First-principles data

crystal	symmetry	system	theory	electron affinity [eV]
InGa₃N₂As₂	Cm	(010) face, 7.2 Å film	HSE06	4.3